Calculated properties

crystal; symmetry; system; functional; remark; result
ordered MoSSe0.5Te0.5; R3m; neutral antisite tellurium on the selenium sublattice (Te_Se), 24-atom cell, from the pure elements; HSE; doubtful: it includes the strain energy of another functional's geometry; defect formation energy 0.68 eV
Ca3SeC3; P-6m2; -; HSE; -; computed energy band gap 1.93 eV
SrPdZnSn2; P4/nmm; (100) surface, 4.5 Å film; GGA-PBEsol; -; work function Φ 3.90 eV
CrMnPd6; P4/mmm; Cu substituting for Mn, 1 in 4; SevenNet-l3i5 (machine-learned potential); -; ΔE_sub 0.65 eV
ordered Cs0.5Na0.5CdSb(11-20) surface; P-3m1; 9.7 Å film; r²SCAN; -; "mean NN distance 3.059 angstrom; extent of the slab's atomic coordinates along the surface normal 8.171 angstrom; closest atom–atom distance 2.817 angstrom"
InSr2BaO; P4/mmm; neutral strontium-site vacancy (V_Sr), 30-atom cell, from the pure elements; BLYP; doubtful: it includes the strain energy of another functional's geometry; defect formation energy 0.82 eV
PtCa2Ge3; P6/mmm; lanthanum-for-calcium substitution (La_Ca) (next to 8 Ge and 4 Pt), 1 in 8; PET-OMAD-S (machine-learned potential); -; ΔE_sub -0.76 eV
TaWAs3(001) surface; C2/m; 8.0 Å film; HSE; -; work function Φ 4.62 eV
SnSrRb2Te4(100) surface; I-42m; 13.0 Å film; GGA-PBEsol; -; electron affinity χ 4.01 eV
AuKRbAs(110) surface; Ama2; 9.7 Å film; GGA-PBEsol; -; electron affinity χ 1.49 eV
Ta2O5; Cmmm; neutral Li interstitial, 28-atom cell, from the pure elements; GGA-PBEsol; -; defect formation energy -1.42 eV
TiNiSi-type PtTiGe(010) surface; -; 3.9 Å film; LDA; -; work function Φ 4.70 eV
Ti6PtSn; Pm-3; neutral Pt vacancy, 32-atom cell; EV93; -; density of electronic states g(E) within roughly 0.4 eV on either side of the Fermi level 1.252 states/eV per atom
MnScSi(100) surface; P4/nmm; 9.4 Å film; MACE-MPA-0 (machine-learned potential); -; γ_surf 1.77 J/m²
ordered AuBr0.5I0.5; P4_2cm; sheet, 4 layers; optB88-vdW; doubtful: the gap is so narrow that the bands may be inverted; electron band mass 1.04 m_e
TaBa2N3; C2/c; -; OFR2; doubtful: it includes the strain energy of another functional's geometry; formation energy per atom -1.31 eV per atom
MoBi2O6; P4_2/mnm; tin-for-bismuth substitution (Sn_Bi), 25% Sn; rev-vdW-DF2+U; -; "net μ_spin per cell 1 Bohr magnetons; maximum spin magnetic moment on a single atom 0.904 Bohr magnetons"
Al4NiPt2Ru; I4/mmm; neutral antisite ruthenium on the nickel sublattice (Ru_Ni), 32-atom cell, from the pure elements; MACE-MPA-0 (machine-learned potential); -; defect formation energy -0.34 eV
SnZnRhIr(110) surface; F-43m; 4.4 Å film; HSE; doubtful; density of electronic states g(E) within roughly 0.2 eV on either side of the Fermi level 0.420 states/eV per atom
Cu2LaSb2S2O4; Fmmm; -; HSE; -; density of electronic states g(E) within roughly 0.4 eV on either side of the Fermi level 0.233 states/eV per atom
Ge5Si2C; Cmm2; neutral Ge interstitial, 32-atom cell, from the pure elements; r²SCAN; -; defect formation energy 2.46 eV
Ca2Ag5Zn5; Pmmm; neutral Ca vacancy (next to 6 Ag and 12 Zn), 24-atom cell, from the pure elements; r2SCAN+rVV10; -; defect formation energy 2.63 eV
TaReSi; P-62m; (10-10) surface, 17.8 Å film; r²SCAN; -; γ_surf 2.62 J/m²
Ti2CrTe4; -; (110) film, about 7 Å thick (on the ordered crystal's own axes), with Se for the outermost Te; PBEsol+DMFT; -; "long-time d-shell moment in the paramagnet (maximum over sites) 4.108 Bohr magnetons; maximum equal-time d-shell moment 4.222 Bohr magnetons"
CaAs2; P2_1/m; -; optPBE-vdW; -; computed energy gap between occupied and unoccupied states 0.000 eV
Ta3AsP2(11-20) surface; P-6m2; 6.6 Å film; HSE; -; ionization energy 4.53 eV
LaScFe2O6; R3; neutral La vacancy, 40-atom cell; HSE; -; "computed widest DOS gap near the Fermi level E_F 1.231 eV; computed energy gap between occupied and unoccupied states 0.000 eV; net μ_spin per cell 37 Bohr magnetons; maximum spin magnetic moment on a single atom 4.211 Bohr magnetons"
BiCaSrKO5; Imm2; -; GGA-PBEsol; -; "direction-averaged optical dielectric constant 4.056; direction-averaged n(0) 2.014"
BiK2Rb(11-20) surface; P-6m2; 15.4 Å film; r²SCAN; -; electron affinity χ 2.53 eV
Ca3MgO4; P4/mmm; N substituting for O (next to 6 Ca), 1 in 16; r2SCAN+SOC; -; "computed widest DOS gap near the Fermi level E_F 2.709 eV; computed energy gap between occupied and unoccupied states 0.983 eV"
Zn2NiRh(110) surface; Fm-3m; 6.2 Å film; PET-OMat-S (machine-learned potential); -; γ_surf 1.54 J/m²
In3Ag2(100) surface; P4/mbm; 7.5 Å film; mBEEF; -; work function Φ 4.33 eV